Simulation summary

DFT (PBEsol) gives Ge5Sn [P2/m] a crystallographic density Dx of 5.378 g/cc, an average distance from each atom to its closest neighbor of 2.495 Å, a lattice parameter a of 7.152 Å, a lattice constant b of 4.123 Å, a cell parameter along the c axis of 10.09 Å and a lattice angle β of the conventional cell of 90.04 degrees.
DFT (r2SCAN) predicts that Ga2Al2BP5 [R3m] (uniaxially strained by -1.5% along [11-20]) has a directionally averaged hole effective mass (harmonic mean) of 0.295 m0.